Q: What does r2SCAN give for ordered Mg0.2Zn0.8S [I-4]?
A: The density is 3.67 g/cm³, the energy above competing phases is 13 meV/atom and the cohesive energy is 3.34 eV/atom.

Q: What does r2SCAN give for Ca3SnS4 [Pm-3m]?
A: The density is 3.24 g/cm³, the energy above competing phases is 26 meV/atom and the cohesive energy is 4.60 eV/atom.

Q: What does r2SCAN give for Sr2Rh3Al10Si4 [I4/mmm]?
A: The density is 4.19 g/cm³, the energy above competing phases is 28 meV/atom, the cohesive energy is 4.52 eV/atom and the states at Fermi level is 0.25 per eV per atom.

Q: What does r2SCAN give for TiTa3Re2C [Fd-3m]?
A: The density is 15.50 g/cm³, the energy above competing phases is 162 meV/atom, the cohesive energy is 7.79 eV/atom and the states at Fermi level is 0.36 per eV per atom.

Task: estimate the r2SCAN result for ZrRuPo [F-43m].
Answer: density 10.06 g/cm³, energy above competing phases 103 meV/atom and cohesive energy 5.24 eV/atom

Experimentally, YPO4 (I41/amd) has a density of 4.307 g/cm³ (xenotime, 298 K).
Q: What does r2SCAN give for xenotime YPO4 [I41/amd]?
A: The density is 4.25 g/cm³, the energy above competing phases is -193 meV/atom and the cohesive energy is 6.43 eV/atom.

Q: What does r²SCAN+rVV10 give for BaY2Te3 [P-3m1]?
A: The density is 5.89 g/cm³, the energy above competing phases is 29 meV/atom, the cohesive energy is 4.78 eV/atom and the states at Fermi level is 0.46 per eV per atom.

Q: What does r²SCAN+U give for CaCeCu2O4 [C2/m]?
A: The density is 4.83 g/cm³ and the energy above competing phases is 28 meV/atom.

Q: What does r2SCAN give for Mg4ThS6 [Cmcm]?
A: The density is 4.05 g/cm³, the energy above competing phases is 33 meV/atom and the cohesive energy is 4.58 eV/atom.

Q: What does r2SCAN give for TlCu3Re6Te3Se3S5 [R3c]?
A: The density is 8.43 g/cm³ and the cohesive energy is 4.58 eV/atom.

Task: estimate the r2SCAN result for Y2Co2C3 [P-4m2].
Answer: density 5.71 g/cm³, energy above competing phases 231 meV/atom, cohesive energy 5.94 eV/atom and states at Fermi level 0.41 per eV per atom

In the lab, AlN (P63mc) shows a density of 3.28 g/cm³ (substrate ceramic). In the lab, AlN (hexagonal, P63mc) shows a cohesive energy of 5.8 eV per atom (atomization energy from thermochemical data at 298 K).
Q: What does r2SCAN give for AlN [Fm-3m]?
A: The density is 4.14 g/cm³, the energy above competing phases is 169 meV/atom and the cohesive energy is 5.65 eV/atom.

Q: What does r2SCAN give for LiTlPbO4 [Imma]?
A: The density is 7.98 g/cm³, the energy above competing phases is 24 meV/atom and the cohesive energy is 3.69 eV/atom.

Task: estimate the r2SCAN result for ZrTaCN [P4/nmm].
Answer: density 10.66 g/cm³, cohesive energy 7.77 eV/atom and states at Fermi level 0.347 per eV per atom

Q: What does r²SCAN+U give for Bi2FeGaO6 [P1]?
A: The density is 7.95 g/cm³ and the energy above competing phases is 20 meV/atom.

Task: estimate the r2SCAN result for Co8Ni [I4/mmm].
Answer: density 9.04 g/cm³, energy above competing phases 18 meV/atom, cohesive energy 4.71 eV/atom and states at Fermi level 0.75 per eV per atom

Q: What does r2SCAN give for Gd5Ti2TaO14 [P1]?
A: The density is 7.56 g/cm³, the energy above competing phases is 18 meV/atom and the cohesive energy is 7.11 eV/atom.

Q: What does r²SCAN+rVV10 give for NiPSe3 [C2/m]?
A: The density is 5.05 g/cm³, the energy above competing phases is -41 meV/atom and the cohesive energy is 3.59 eV/atom.

Q: What does r2SCAN give for MoGaAl4 [P6322]?
A: The density is 4.98 g/cm³, the energy above competing phases is 60 meV/atom, the cohesive energy is 4.00 eV/atom and the states at Fermi level is 0.14 per eV per atom.

Q: What does r2SCAN give for Na4Tl4Al6Si6O24BrF [P23]?
A: The density is 3.77 g/cm³, the energy above competing phases is 25 meV/atom and the cohesive energy is 5.63 eV/atom.

Task: estimate the r²SCAN+rVV10 result for Li2Pb2Te3 [R-3m].
Answer: density 6.52 g/cm³ and cohesive energy 3.19 eV/atom

Task: estimate the r2SCAN result for Li5Be12Al12 [I-43m].
Answer: density 2.13 g/cm³, energy above competing phases 116 meV/atom, cohesive energy 3.28 eV/atom and states at Fermi level 0.15 per eV per atom

Q: What does r2SCAN give for MgZr4N6 [C2/m]?
A: The density is 5.58 g/cm³, the energy above competing phases is 2 meV/atom and the cohesive energy is 6.57 eV/atom.

Task: estimate the r²SCAN+rVV10 result for Na2SnBi3 [Pmn21].
Answer: density 7.23 g/cm³, energy above competing phases 75 meV/atom, cohesive energy 2.41 eV/atom and states at Fermi level 0.25 per eV per atom